DFT results

Formula  Space group  Case  Method  Remark  Result
W3TiGe8  Pm  -  PBEsol  -  D_calc 10.40 g cm⁻³; mean nearest-neighbour (NN) spacing 2.587 Å; a-axis length 6.384 Å; b 3.421 Å; length of lattice vector c 8.634 Å; lattice angle β of the conventional cell 90.05 degrees
Au2Na4SbAs  Amm2  -  PBE  -  ΔHf -0.47 eV per atom
MoNbC2  P-3m1  V_Nb^{0}, 36-atom cell, chemical potentials of the pure elements  r²SCAN  -  E_form 4.54 eV
Al3N2As  Cm  -  r²SCAN  -  DOS within ~0.4 eV of EF 0.121 states/eV per atom
TiZrGeSi3  C2  -  PBEsol  -  DOS within ~0.2 eV of EF 0.356 states/eV per atom
In3P2As(100) slab  I4/mmm  7.8-Å-thick slab  PBEsol  doubtful  DOS within ~0.2 eV of EF 0.390 states/eV per atom
W2S3Se  C2/m  Fe substituting for W (next to 4 S and 2 Se), 1 in 8  HSE06  -  cell spin magnetic moment 2 Bohr magnetons; maximum site-projected spin moment 2.982 Bohr magnetons
molybdenum mononitride (MoN)  P6_3/mmc  V_Mo^{0} (site 2 of 2), 32-atom simulation cell, N-rich chemical potentials  PET-OMAD-S (machine-learned potential)  -  E_form -0.97 eV
Al2NP  P3m1  -  MACE-MPA-0+D3(BJ) (machine-learned potential)  -  volume 14.8 Å³/atom
MoNbSe4  P-6m2  Bi substituting for Mo, 1 in 4  optB88-vdW  doubtful: it includes the strain energy of another functional's geometry  energy of substitution 4.05 eV
Al3CuNiIr(110) slab  P4mm  4.2-Å-thick slab  PBE  -  mean nearest-neighbour (NN) spacing 2.496 Å; extent of the slab's atomic coordinates along the surface normal 2.219 Å; shortest interatomic distance 2.418 Å
rhodium (Rh)  Fm-3m  (110) facet, 13.4-Å-thick slab  MEAM (force field)  -  surface energy 2.92 J/m^2
Bi4ZnCdS8  I-4  -  GLLB-SC  -  electron effective mass m* 0.29 mₑ
ordered Cd0.5Hg0.5S(11-20) slab  P3m1  4.2-Å-thick slab  r²SCAN  -  ionisation energy 6.15 eV
SnTiSrBaO6  I-4  -  SevenNet-l3i5+D3(BJ) (machine-learned potential)  -  elastic Debye temperature θD 520.3 K
ordered Si0.5Ge0.5  Imm2  V_Si^{0}, (001) orientation ({100} in tetragonal indices), in-plane biaxial strain of -1%, supercell of 32 atoms, Si-rich growth conditions  LDA  -  E_form 2.62 eV
ζ′-SnAu5  -  In_Sn, 1 out of 4  PBEsol  -  a-axis length 5.044 Å; length of lattice vector c 14.53 Å; mean dopant–neighbour distance over the 12 closest atoms 2.924 Å; change in average atomic volume -0.361 %
2H-SnS2  P-3m1  sheet, 2 layers  LDA (VWN)  -  electron effective mass m* 0.38 mₑ
In4TeSSe2  Cm  atomically thin sheet, N = 2 layers  r²SCAN+rVV10  -  harmonic mean of the directional hole effective masses 2.309 mₑ
ZnSnSe2  R3m  atomically thin sheet, 1 ML  PBE+D3(BJ)  -  calculated Eg^dir 1.342 eV
cubic dititanium carbide(001) slab  -  4.3-Å-thick slab  PBEsol  -  electron affinity χ 3.83 eV
GeSi2N4  P2_1/m  Ge_i^{0}, periodic cell with 28 atoms  PBE  doubtful: the result may have an error that comes from the set-up or the analysis  maximum host-atom displacement Δr_max 2.048 Å
SbTe2I(001) slab  Pmma  5.7-Å-thick slab  PBEsol  -  mean nearest-neighbour (NN) spacing 2.971 Å; extent of the slab's atomic coordinates along the surface normal 3.473 Å; shortest interatomic distance 2.774 Å
HgGeBrCl5  -  atomically thin sheet  LDA  doubtful: it includes the strain energy of another functional's geometry  E_mix (reference: HgGeCl6 and HgGeBr6 sheets of the same type) -1.030 meV atom⁻¹